| Crystal | Space group | System | Method | Result |
|---|---|---|---|---|
| hexagonal barium aluminum oxide | P6$_{3}$22 | +0.75% uniaxial strain along [1-100] | rigid-ion Morse (force field) | energy relative to the unstrained cell 0.176 meV/atom; uniaxial stress, positive in tension 0.506 GPa |
| rhombohedral caesium hexachloroniobate(V) | R-3 | - | r²SCAN | lowest optical phonon at the zone centre (negative if imaginary) 43.06 cm⁻¹ |
| 4H-carborundum | - | -2.4% biaxial strain in the (0001) plane | SCAN+rVV10 | energy relative to the unstrained cell 24.72 meV/atom; mean in-plane stress, positive in tension -16.71 GPa |
| trigonal Cd2 Mg1 O3 | P-3m1 | +0.75% biaxial strain in the (0001) plane | r²SCAN | lowest optical phonon at the zone centre (negative if imaginary) 97.59 cm⁻¹; mean lattice thermal conductivity at 300 K 5.835 W/(m K); lattice thermal conductivity across the c axis at 300 K 5.867 W/(m K); lattice thermal conductivity along the c axis at 300 K 5.771 W/(m K); mean lattice thermal conductivity at 300 K with a single isotope of each element 5.925 W/(m K) |